Calculated properties

graphite(0001), one impact of a neutral 5 eV Ar atom, incident at 45° from the normal, on a line that passes 1.26 Å from C at the top and 0.43 Å from C at the top, slab at 0 K; r2SCAN molecular dynamics (remark: not checked against measurements; the total energy wasn't well conserved; one trajectory, not a mean); kinetic energy of the reflected Ar 2.70 eV; share of its energy that the reflected Ar keeps 53.9 %
bare Si(100), with buckled dimers (p(2×2)), one impact of a neutral 25 eV Ar atom, incident along the normal, on a line that passes 1.31 Å from Si 0.7 Å below the top and 0.90 Å from Si 1.4 Å below the top, slab at 0 K; r2SCAN molecular dynamics (remark: not checked against measurements; one trajectory, not a mean); kinetic energy of the reflected Ar 1.30 eV; share of its energy that the reflected Ar keeps 5.2 %; exit angle of the reflected Ar (from the normal) 16 degrees; scattering angle of the reflected Ar (from its incident direction) 164 degrees
fluorinated monoclinic HfO2(-111) surface with 18.3 F atoms per nm², one impact of a neutral 15 eV Ar atom, incident along the normal, aimed at a point 0.1 Å from the middle of the widest gap between the top atoms, on a line that passes 1.73 Å from F 1.0 Å above the top and 1.85 Å from F 0.3 Å above the top, slab at 0 K; r2SCAN molecular dynamics (remark: not checked against measurements; the total energy wasn't well conserved; one trajectory, not a mean); kinetic energy of the reflected Ar 5.23 eV; share of its energy that the reflected Ar keeps 34.9 %
bare W(110) surface, one impact of a neutral 15 eV Ar atom, incident along the normal, aimed at a point 0.1 Å from the highest W atom, on a line that passes 0.10 Å from W at the top and 1.48 Å from W 2.1 Å below the top, slab at 0 K; r2SCAN molecular dynamics (remark: not checked against measurements; one trajectory, not a mean); kinetic energy of the reflected Ar 8.09 eV; share of its energy that the reflected Ar keeps 53.9 %; exit angle of the reflected Ar (from the normal) 6 degrees; scattering angle of the reflected Ar (from its incident direction) 174 degrees